Mo2Sb3 [No. 12], (100) surface plane, 5.9 Å thick film by DFT-HSE06 (remark: doubtful: it includes the strain energy of another functional's geometry) → γ_surf 0.7 J m-2
Al2NiPd3Zr2 [No. 156], (11-20) surface plane, 4.2 Å thick film by DFT-r2SCAN → γ_surf 1.8 J m-2
AlAuCaSr [No. 38], (010) surface plane, 8.7 Å thick film by GAM (remark: doubtful: it includes the strain energy of another functional's geometry) → γ_surf 0.6 J m-2
SiTiW [No. 62], (001) surface plane, 8.0 Å thick film by DFT-r2SCAN → γ_surf 2.6 J m-2
CdCsLiTe2 [No. 119], (100) surface plane, 9.2 Å thick film by DFT-HSE06 → γ_surf 0.3 J m-2
O4TaY [No. 31], (100) surface plane, 8.9 Å thick film by DFT-PBEsol → γ_surf 1.1 J m-2
AuBiO2 [P21/m], (110) surface, 9.2 Å film by HISS (remark: doubtful: it includes the strain energy of another functional's geometry) → γ_surf 0.9 J m-2
S3Sr [No. 41], (010) surface plane, 16.1 Å thick film by LAK (remark: doubtful: it includes the strain energy of another functional's geometry) → γ_surf 0.4 J m-2
Ag4Sc5Zn [No. 123], (110) surface plane, 9.5 Å thick film by DFT-PBEsol → γ_surf 1.3 J m-2
CoNi5 [No. 65], (100) surface plane, 10.4 Å thick film by DFT-HSE06 (remark: doubtful: it includes the strain energy of another functional's geometry) → γ_surf 1.9 J m-2
CdF6Zr [No. 225], (001) surface plane, 4.2 Å thick film by WC (remark: doubtful: it includes the strain energy of another functional's geometry) → γ_surf 0.3 J m-2
Ti4WGe3 [I4/mcm], (101) surface, 4.5 Å film by DFT-HSE06 (remark: doubtful: it includes the strain energy of another functional's geometry) → γ_surf 2.0 J m-2
Ca5Sr3 [No. 166], (11-20) surface plane, 4.0 Å thick film by optB88-vdW (remark: doubtful: it includes the strain energy of another functional's geometry) → γ_surf 0.5 J m-2
AlInN4Sc2 [No. 123], (110) surface plane, 4.4 Å thick film by DFT-HSE06 → γ_surf 1.0 J m-2
Co2IrPt [No. 166], (11-20) surface plane, 6.6 Å thick film by SevenNet-0 (machine-learned potential) → γ_surf 2.5 J m-2
Ag2GaBO4 [I-4], (100) surface, 12.1 Å film by MACE-MPA-0 (machine-learned potential) → γ_surf 0.8 J m-2
AgBaCrTe3 [No. 11], (010) surface plane, 8.5 Å thick film by vdW-DF2 (remark: doubtful: it includes the strain energy of another functional's geometry) → γ_surf 0.4 J m-2
FeNbO6Sr2 [No. 14], (010) surface plane, 8.3 Å thick film by PET-OMat-S (machine-learned potential) (remark: not the ground state; doubtful) → γ_surf 1.0 J m-2
Au5Bi4Cu [No. 79], (110) surface plane, 18.2 Å thick film by DFT-PBEsol → γ_surf 0.5 J m-2
Zr3ZnO [Cmcm], (110) surface, 9.7 Å film by DFT-PBEsol → γ_surf 2.0 J m-2
Y2Au2Bi [P4/mbm], (100) surface, 11.8 Å film by optB88-vdW (remark: doubtful: it includes the strain energy of another functional's geometry) → γ_surf 1.2 J m-2
wolframite-type NbO4Sc [No. 13], (010) surface plane, 17.0 Å thick film by r2SCAN+D3(BJ)-ATM (remark: doubtful: the cells may differ in a second way, such as a distortion that only some of them made, so their differences needn't come from the stated change) → γ_surf 1.1 J m-2
Fe2Ir [No. 12], (001) surface plane, 5.8 Å thick film by DFT-PBEsol → γ_surf 2.9 J m-2
Cd4MnS4Se [I-4], (100) surface, 18.3 Å film by DFT-r2SCAN → γ_surf 0.8 J m-2
As2BaMnO8 [No. 12], (110) surface plane, 8.9 Å thick film by PBEsol+U (remark: not the ground state; doubtful: it includes the strain energy of another functional's geometry) → γ_surf 0.9 J m-2
arsenopyrite-type RhSb2, (001) surface plane, 9.0 Å thick film by DFT-r2SCAN → γ_surf 0.9 J m-2
C4Hf5N [No. 87], (100) surface plane, 10.9 Å thick film by DFT-r2SCAN → γ_surf 2.4 J m-2
Co2FeNi [No. 160], (11-20) surface plane, 3.7 Å thick film by EAM (force field) → γ_surf 2.1 J m-2
Zr2GaC [R-3m], (11-20) surface, 9.9 Å film by OFR2 (remark: doubtful: it includes the strain energy of another functional's geometry) → γ_surf 2.3 J m-2
Mg3N3W [No. 63], (001) surface plane, 11.1 Å thick film by r2SCAN+D3(BJ)-ATM+SOC → γ_surf 1.3 J m-2
TiCu2Al [P63/mmc], (10-10) surface, 10.6 Å film by DFT-PBEsol → γ_surf 2.5 J m-2
BNb4Si [No. 124], (101) surface plane, 5.7 Å thick film by DFT-r2SCAN → γ_surf 2.8 J m-2